Computed values

Crystal, Space group, Theory, (ρλ)_max (worst transport axis) [×10⁻¹⁶ Ω m²]
InNb₄S₈, P6₃/mmc, r2SCAN, 54.3